| Compound | System | Functional | Remark | Smaller reactive Si-O separation at the transition state [angstrom] | max of the two reacting Si-O distances at the TS [angstrom] | d(Mo–O) of the reacting pair at the TS [angstrom] |
|---|---|---|---|---|---|---|
| amorphous SiO2 with 4.1 OH per nm² | reaction O-[C8H11O2Si]* + MoO2Cl2 → O-MoOCl2(O[C8H11O2Si])* at a full inhibitor layer of trimethoxy(phenyl)silane (bound by SiPh(OMe)3 + H* → SiC8H11O2* + CH4O; 2.1 per nm²), 1.45 nm² cell | r²SCAN+rVV10 | one patch of a glass that a learned potential made; the slab has a lower form | 1.80 | 2.11 | 2.10 |